Calculations on gaseous TeI4 (name: tellurium tetraiodide) with binary-encounter-Bethe (BEB) theory on Hartree-Fock orbitals with an ωB97M-V threshold (remark: this method missed its lab check) yield a peak total electron-impact ionization cross section of 25.5 Å².
Calculations on the gas-phase dissociation Y(NH2)(NEtMe)2 → Y(NEtMe)2 + NH2 with PBE0-D3(BJ)//ωB97X-D3(BJ) (remark: not checked against measurements) yield a bond dissociation energy at 0 K of 4.01 eV.
Calculations on O-site N near the a-Al2O3/a-In3GaZn2O8 interface (0.1 Å into the amorphous In3GaZn2O8 from interface 1, at a site bonded to 1 Al + 1 Ga + 1 In) with HSE (remark: one site in one model; includes a wider rearrangement of the stack; not converged with the cell's size; its depth differs with its charge; this method missed its lab check) yield an effective correlation energy U (charge +1) of -0.97 eV.
Calculations on the O_F–F_i center in CaF2 (Fm-3m) (in its lowest form at each charge) with r²SCAN (remark: not checked against measurements) yield a relaxation volume (charge -1, Fermi level at the valence band top) of 10.1 Å³ and a relaxation volume (charge -1, Fermi level at the conduction band bottom) of -0.6 Å³.
Calculations on a Si atom (bonded to 3 N at 1.72 to 1.79 Å and 1 Si at 2.29 Å; bonded to the added Si; 6.2 Å into the amorphous Si3N4 from the interface) at interstitial Si (charge -2; 5.8 Å into the amorphous Si3N4 from the interface) in a stack of layer of SiO2 on top of Si3N4 with HSE06 ΔSCF (remark: atoms' shifts narrowly missed their lab check; one small model of the interface; includes a wider rearrangement of the stack; a bond of the stack has broken; the frozen core made Si's shifts 12% too large in test molecules) yield a core-level Si 2p binding-energy shift (relative to the same atom without the defect) of -1.67 eV.
Calculations on interstitial N next to a vacancy of Al in Al2Ti (Cmmm) (vacancy on the 2b Al site, with the a axis shorter than b) with r²SCAN yield a relaxation volume (216-site supercell) of -0.6 Å³, a distance from the defect atom to the nearest Al atom of 1.96 Å, a distance from the N defect atom to the center of the vacant site of 2.04 Å and a Bader charge of the N defect atom of -2.20 e.
With r2SCAN+rVV10, we obtain for rock salt GaN with Be on 8.33% of the cation sites and Hf on 8.33% of the cation sites (stress-free, one quasi-random Ga40Be4Hf4N48 cell) (remark: this method missed its lab check) an energy relative to the wurtzite phase of 704.2 meV per formula unit.
With r2SCAN on HSE06 geometries, we obtain for the As_Ga–V_Ga center in GaAs (charge -2, spin 1/2, about Cs symmetry, nucleus: As with 3 Ga at 2.43 to 2.44 Å, 7.84 Å from the atom with the most spin) (remark: the isotropic part lacks core polarization; in a test radical the isotropic part was over 25% off the all-electron value) an isotropic ⁷⁵As hyperfine coupling a of 97.7 MHz and an axial ⁷⁵As hyperfine coupling b (A∥ = a + 2b) of 5.13 MHz.
Calculations on cubic BN (F-43m) with Ge on 1.56% of the N sites (1.3×10²¹ cm⁻³) (periodic array of neutral dopants, at the undoped r2SCAN lattice, site symmetry 3m, no spin-orbit coupling) with HSE06 on r2SCAN geometries (remark: not checked against measurements; another form is close in energy, and other methods may prefer it) yield a calculated mean energy of the second-lowest minority-spin Ge p level in the gap (above the valence band edge) of 3.54 eV, a calculated bottom of the second-lowest minority-spin Ge p level in the gap (above the valence band edge) of 3.26 eV, a calculated top of the second-lowest minority-spin Ge p level in the gap (above the valence band edge) of 3.78 eV, a filling of the second-lowest minority-spin Ge p level in the gap of 0.0 % and a share on Ge of the second-lowest minority-spin Ge p level in the gap of 36 %.
With r2SCAN on r2SCAN+rVV10 geometries, we obtain for a C atom (in C2H5; bonded to 2 H and C, and to Ge of the surface; one of 2 alike) of the adsorbed product of the step ZnEt* → Zn* + Et* (earlier: ZnEt2 dissociates at its bond to Et) on bare Ge(100), with buckled dimers (p(2×2)) (coverage 0.78 per nm²) (remark: the product may have lower forms) a Bader charge of C (ground state) of -0.31 e, a Bader charge of C (with the core hole, counting its charge) of -1.16 e, an adsorbate's gain of Bader electrons with the core hole (which overstates the charge transfer) of 0.46 and a range of the initial-state C 1s shifts over the like atoms (highest less lowest) of 0.12 eV.
With r²SCAN, we obtain for an O vacancy with added F near the Al2O3/GaN(0001) interface (1.1 Å into the amorphous Al2O3 from interface 1, the Ga face, (0001), of GaN against Al2O3) (remark: one site in one model; includes a wider rearrangement of the stack; a lower structure may be missing; not checked against measurements) a binding energy (positive if bound) relative to a free F atom (Fermi level at the VBM of GaN) of 4.73 eV and a binding energy (positive if bound) relative to a free F atom (Fermi level at mid-gap of GaN) of 5.91 eV.
Calculations on an F atom (bonded to Al of the surface) of reacted F2 (split into 2 × F (on Al)) on clean AlN(10-10) slab (coverage 1.08 per nm²) with r2SCAN ΔSCF on r2SCAN+rVV10 geometries (remark: not checked against measurements; other products may be lower) yield a core-level F 1s binding-energy shift (relative to F bonded to F in gaseous F2) of -7.52 eV, an initial-state part of the F 1s shift (relative to F bonded to F in gaseous F2) of -5.35 eV and a final-state (screening) part of the F 1s shift (relative to F bonded to F in gaseous F2) of -2.17 eV.
With DD-r2SCAN, we obtain for the Zn_Al–H_i center in α-Al2O3 (R-3c) (net spin 0 μB at charge 0 and 1 μB at charge -1, in a metastable form at charge 0) (remark: one charge is never the lowest (negative U); one vibration describes it poorly; such values missed their lab check) a Huang Rhys factor (charge 0, from the geometry of charge -1) of 24, an effective phonon energy (charge 0, along the 0/-1 configuration coordinate) of 201 meV and an effective phonon energy (charge -1, along the 0/-1 configuration coordinate) of 57 meV.
Calculations on a Mo atom (in Cl4HMo; bonded to H and 4 Cl) of reacted MoOCl4 (split into Cl4Mo (on H) and O (on Si)) on H/Si(100)-(2×1) (1 ML, one H per dimer atom) (coverage 0.85 per nm²) with r2SCAN on r2SCAN+rVV10 geometries (remark: other products may be lower; less sure, as electrons probably drifted into a level that the hole pulls down) yield a Bader charge of Mo (with the core hole, counting its charge) of 1.53 e, a local spin moment of Mo (with the core hole) of 1.47 μB and an adsorbate's gain of Bader electrons with the core hole (which overstates the charge transfer) of 0.37.
Calculations on cleavage fracture on a (001) plane decorated with Fe_Mo substitutional defects in MoSi2 (I4/mmm) (C11b structure, 2.44 Fe per nm² or 1 per 4 primitive cells of the plane, neutral cell, cut between atomic planes 1.33 Å apart, with Si outermost on both sides) with r²SCAN (remark: not checked against measurements) yield a change in the rigid work of separation per Fe atom (from the pure crystal's) of -0.95 eV, a peak traction (in rigid separation) of 33.2 GPa and a relative change in the peak traction (from the pure crystal's) of -6.0 %.
Calculations on Al substituting for Ni at the coincidence interface of Pnma NiSi(010) with Ta-terminated WC-type TaN(0001) (one solute atom per 1.42 nm², matched at 5:19 surface cells, rotated by 7.4°, TaN strained by 3.5% and -3%) with GGA-PBEsol (remark: the same calculation in r2SCAN missed its lab check; an idealized interface, with no sites tried inside the TaN; the conductor would break within itself first) yield a Rice-Wang change in the work of separation per solute atom (negative if embrittling) (solute on the TaN fracture surface) of 0.51 eV.
Calculations on the gas-phase oxidative addition IrCp + CH4 → IrH(CH3)Cp with ωB97X-D3(BJ) yield a reaction entropy at 298 K and 1 bar of -153.1 J/(mol K) and a zero-point contribution to the reaction enthalpy of 2.6 kJ/mol.
Calculations on gaseous Si(O)Me2 (name: dimethyloxosilicon) with binary-encounter-Bethe (BEB) theory on G0W0 levels//ωB97X-D3(BJ) (remark: this method missed its lab check) yield a peak total electron-impact ionization cross section of 11.0 Å².
With LAK on r2SCAN geometries, we obtain for an O atom (bonded to 2 Ga and 1 Zn; 3.51 Å from the defect) at interstitial H (charge -1; as H on metal; nearest metals In at 1.8 Å, Zn at 2.5 Å, Ga at 2.9 Å, In at 3.1 Å and Ga at 3.1 Å) in amorphous InGaZnO4 (cooled at 3 K/ps) (remark: such values missed their lab check; a learned potential made the glass; usually not the lowest form at this charge; includes a lasting rearrangement of the glass) a quadrupole coupling C_Q of ¹⁷O of 5.03 MHz.
With PBE0-D3(BJ)//ωB97X-D3(BJ), we obtain for the Mn(CO)3 + NH2 dissociation channel of the isolated Mn(NH2)(CO)3 molecule (remark: not checked against measurements; the double hybrid and the other functionals disagree) a bond dissociation energy at 0 K of 3.04 eV.
Calculations on the point defect Ru_La in A-type La2O3 with HSE (remark: this charge state isn't settled) yield a distance from the Ru atom to its nearest neighbour, O (charge +5) of 1.88 Å and a displacement of the Ru atom from the lattice site (charge +5) of 0.55 Å.
With optB88-vdW//rev-vdW-DF2, we obtain for the TiI4* → TiI3* + I* step on Al-terminated Al3Ti(110) at a C2H5 precoverage of 5.7 nm⁻² (1.4 nm² cell) (remark: the same calculation in rev-vdW-DF2 missed its lab check on clean surfaces' barriers; the saddle has no imaginary mode on a rigid slab; the program warned about an electronic state; the layer rearranges into a higher form than its reference, and a lower one may exist; it binds differently on the clean surface) an energy of the transition state less that on the clean surface, both relative to the gas of 2.69 eV.
With harmonic transition-state theory on RPBE//rev-vdW-DF2, we obtain for the reaction Ni(CH2CHCH2)(Cp)* + H* → Ni(CH2CHCH2)* + CpH* on Ni/Si-terminated NiSi(111) precovered with 2.6 H per nm² (1.16 nm² cell) (remark: the layer rearranges into a higher form than its reference, and a lower one may exist; DFT didn't follow the whole path; may be too fast, as any rise to the separated fragments isn't counted) a log10 of the forward rate constant in s⁻¹ (200 °C, per site at unit coverages) of 3.9, a log10 of the forward rate constant in s⁻¹ (300 °C, per site at unit coverages) of 5.5 and a log10 of the forward rate constant in s⁻¹ (400 °C, per site at unit coverages) of 6.7.
Calculations on B diffusion into the Ru(10-11) surface (1.5 B atoms/nm², from its most stable site on the surface to that up to 2.15 Å deep) with r2SCAN+rVV10 on rescaled rev-vdW-DF2 geometries (remark: not checked against measurements) yield an overall barrier (without zero-point energy) of 1.92 eV.
With r2SCAN+rVV10, we obtain for polar orthorhombic (Pca21) ZrO2 with La on 6.25% of the cation sites and compensating vacancies on 1.56% of the O sites ((001) film at +3% biaxial strain, one quasi-random Zr30La2O63 cell, uniform polarization reversal with oxygen crossing the cation planes, through Pbcm) (remark: not checked against measurements) a switching barrier of 143.0 meV per formula unit, an energy of the reversed state relative to the start, with the dopants left in place of 7.4 meV per formula unit and a spontaneous polarization (half the charge switched along c) of 72.2 μC/cm².
Calculations on a Ta atom (in Cl4Ta; bonded to 4 Cl, and to 3 Pt of the surface) of the adsorbed product of the step TaCl5 → TaCl4* + Cl* on clean Pt(111) (coverage 0.94 per nm²) with RPBE ΔSCF on r2SCAN+rVV10 geometries (remark: not checked against measurements; the program warned about the relaxation's electronic state; the product may have lower forms; less sure for a transition metal in a compound) yield a core-level Ta 4f7/2 binding-energy shift (relative to Ta bonded to 5 Cl in gaseous TaCl5, after adding the adsorbate-free surface's work function) of -3.29 eV.
With r²SCAN, we obtain for an O atom (bonded to 3 Ga; 3.33 Å from the defect) at interstitial H (charge +1; as a hydroxyl; nearest metals Ga at 2.3 Å, Ga at 2.5 Å, Ga at 2.5 Å, Ga at 2.7 Å and Zn at 2.8 Å) in amorphous Ga-Zn oxide (Ga:Zn = 2:1) (remark: such values missed their lab check; a learned potential made the glass; includes a lasting rearrangement of the glass) a quadrupole coupling C_Q of ¹⁷O of 5.56 MHz and a field-gradient asymmetry η of 0.09.
Calculations on a near-interface V_O in the nitrided-SiO2-on-Si(001) system (4.0 Å into the amorphous SiO2 from interface 1, at a site bonded to 2 Si) with r²SCAN (remark: one site in one model; one charge is only metastable; the same calculation in HSE06 missed its lab check) yield a transition level above valence band of Si (+2/+1) of -0.25 eV, a transition level above valence band of Si (+2/0) of -1.09 eV and a transition level above valence band of Si (+1/0) of -1.93 eV.
Calculations on a short-circuited Ru(0001)/ZrO2(111)/Ru(0001) capacitor with a polar Pca2_1 film (6 cation planes thick, hcp Ru strained to fit the film, abrupt single-domain model, polarization counted from cubic fluorite, with 1/2 N added for each outermost cation at its top interface, at the bottom electrode) with RPBE on r2SCAN+rVV10 geometries (remark: the same calculation in r2SCAN+rVV10 missed its lab check; includes any change in the interface's bonding) yield a change in the electron barrier on polarization switching (pointing away from the electrode minus toward it) of -0.17 eV.
With HSE06-D3(BJ)//r2SCAN+rVV10, we obtain for the etch step *TiF + *O + HF(g) + H2O(g) → *TiF-F + *O-H + H2O(g) (HF splitting its H-F bond over TiF and O, with H2O as the proton's relay) on fluorinated rutile TiO2(110) surface with 5.2 terminal and 5.2 bridging F atoms per nm² (1.15 nm² cell) (remark: not checked against measurements; a higher saddle may lie on the way; sensitive to the slab's thickness; the product is barely a minimum; the saddle covers only a later part of the step; the saddle covers only part of the step; the surface is metastable, as it has a lower form) a reverse barrier (from the adsorbed products) of 0.04 eV.
Calculations on P_Ta substitutional defect in amorphous TaB2 (mean over sites) with RPBE on r2SCAN geometries (remark: not checked against measurements; a learned potential made the glass; sites were chosen for an easy hop of the host's atom) yield a barrier to hop into a neighbouring Ta vacancy of 0.55 eV.
With ωB97X-D3(BJ), we obtain for the transition state for the insertion reaction CuI + SiCl2 → Cu(SiCl2I) in the gas phase (singlet path, step 2 of 2) a Cu-I distance (bond that the reaction breaks) of 2.87 Å, a Cu-I Mayer bond order (bond that the reaction breaks) of 0.25, a Cu-Si distance (bond that the reaction forms) of 2.20 Å, a Cu-Si Mayer bond order (bond that the reaction forms) of 0.98, a Si-I distance (bond that the reaction forms) of 2.54 Å and a Si-I Mayer bond order (bond that the reaction forms) of 0.92.